DFT results

Compound & Symmetry & Case & Functional & Remark & Result \\
\hline
In2PSb & R3m & - & AM05 & - & density of states within about 0.4 eV of the Fermi level 0.071 states/eV per atom \\
CoPdNi2Ge2Si2 & Pmm2 & 1 + 1 superlattice & LDA (VWN) & - & density of states within about 0.4 eV of the Fermi level 0.271 states/eV per atom \\
AgCu2Sn & Pmm2 & - & DFT-LDA & - & density of states within about 0.4 eV of the Fermi level 0.268 states/eV per atom \\
Ti2TaNbRu4 & P4/mmm & - & WC & doubtful & density of states within about 0.4 eV of the Fermi level 0.836 states/eV per atom \\
MoWN2 & P3m1 & 2 + 2 superlattice & DFT (PBE) & - & density of states within about 0.4 eV of the Fermi level 0.369 states/eV per atom \\
ZrNbCN & P4mm & 2 + 2 superlattice & DFT (PBE) & - & density of states within about 0.4 eV of the Fermi level 0.388 states/eV per atom; shear modulus (Hill average) 159.3 GPa; Young's modulus (Hill average) 396.4 GPa \\
Ga4PAsBiSb & Cm & 1 + 1 superlattice & r2SCAN meta-GGA & - & density of states within about 0.4 eV of the Fermi level 0.058 states/eV per atom \\
La2CF & R-3m & - & optB88-vdW & - & density of states within about 0.4 eV of the Fermi level 0.338 states/eV per atom \\
Cu2CoSn & Cmcm & - & DFT-LDA & - & density of states within about 0.4 eV of the Fermi level 0.661 states/eV per atom; spin polarisation near the Fermi level -11.70 % \\
NiCu & P-3m1 & - & DFT-LDA & - & density of states within about 0.4 eV of the Fermi level 1.010 states/eV per atom; spin polarisation near the Fermi level -53.06 %; largest spin moment on one atom 0.487 μB \\
Pb4MnFeSe4Te2 & P3m1 & 1 + 1 superlattice & DFT (PBE) & - & density of states within about 0.4 eV of the Fermi level 0.410 states/eV per atom; spin polarisation near the Fermi level -39.22 %; largest spin moment on one atom 4.107 μB \\
MnPtTe2 & Pmma & - & r2SCAN meta-GGA & - & density of states within about 0.4 eV of the Fermi level 0.533 states/eV per atom; spin polarisation near the Fermi level -15.61 %; largest spin moment on one atom 3.686 μB \\
Ni3SeS & R3 & 1 + 1 superlattice & r2SCAN meta-GGA & - & density of states within about 0.4 eV of the Fermi level 0.449 states/eV per atom \\
Ni3Sn2Bi2 & Cm & - & DFT (PBE) & - & density of states within about 0.4 eV of the Fermi level 0.471 states/eV per atom \\